DFT results

rev-vdW-DF2 predicts that silicon adatom on silicon-precovered ruthenium (0001) (15.7 × 10¹⁴ preadsorbed atoms/cm²) (supercell area of 1.02 nm²) (remark: the layer is metastable) has a shortest bond from adsorbate Si to surface Si of 2.43 Å.
HSE06-D3(BJ)//r²SCAN+rVV10 gives the reaction N-H* + CoCp2 → N-Co(C5H5)* + CpH (first ligand exchange) on (0001) surface of β-Si3N4 covered by 6.0 NH2 and 6.0 NH per nm² (1.50 nm² supercell) (remark: r2SCAN+rVV10 missed its lab check on barriers; a spin crossing wasn't calculated; its electronic state is in doubt) an activation energy with respect to the adsorbed reactant of 2.05 eV, a relative energy of the transition state (zero = separated reactants) of 1.48 eV, a reverse barrier from the adsorbed products of 0.30 eV and an overall activation energy, largest rise from any state to a later one, with desorption included of 2.05 eV.
HSE06 on r²SCAN geometries gives a Ga atom (bonded to 4 O; 3.55 Å from the defect) (the higher in coupling of 2 such) at an O vacancy holding two H (charge +2; as one H on metal and a hydroxyl; the missing O was bonded to 3 Ga; nearest metals Ga at 1.6 Å, Ga at 2.0 Å, Ga at 2.3 Å, Zn at 3.1 Å and Ga at 3.2 Å) in amorphous oxide of Ga and Zn in the atomic ratio 2:1 (remark: such values missed their lab check; a learned potential made the glass) a ⁷¹Ga quadrupole coupling C_Q (eQV_zz/h) of 20.6 MHz.
r²SCAN ΔSCF gives a Zr atom (bonded to 8 O at 2.00 to 2.63 Å; bonded to the added O; 3.4 Å into the monoclinic ZrO2(010) from the electrode's outer plane) at interstitial O (1.8 Å into the monoclinic ZrO2(010) from the electrode's outer plane) in a stack of (010)-oriented monoclinic ZrO2 between two (001)-oriented TiN electrodes with O added at an areal density of 5.5 nm⁻² (remark: atoms' shifts narrowly missed their lab check; one small model of the interface; includes a wider rearrangement of the stack; without the defect, a final state screened by an electron from the metal, up to 1 eV under the poorly screened one) a change in the same atom's Zr 3d binding energy on introducing the defect of 0.15 eV.